DFT results

| Formula | Space group | Case | Method | On-site force constant of S (softest direction) [eV/Å²] | On-site force constant of S (intermediate direction) [eV/Å²] | On-site force constant of S (stiffest direction) [eV/Å²] |
|---|---|---|---|---|---|---|
| beta-Si3N4 | P6_3/m | sulfur incorporated on the nitrogen sublattice, -1 charged defect at the 2c N site on the threefold rotation axis | r²SCAN | 8.4 | 22.6 | 28.8 |